At the PBEsol on HSE06 geometries level, the V_{O}–F_{O} complex in A-type La₂O₃ (charge -1, spin 1, on the O site with 6 La at a mean 2.73 Å and the O site with 4 La at a mean 2.39 Å, about Cs symmetry, nucleus: La with 6 O at 2.41 to 3.04 Å, with the most spin) (remark: hardly checked against measurements for such a metal; the orbital term is left out, and may be large; the isotropic part lacks core polarization) shows an isotropic ¹³⁹La hyperfine coupling a of 123 MHz and an axial ¹³⁹La hyperfine coupling b (A∥ = a + 2b) of 5.81 MHz.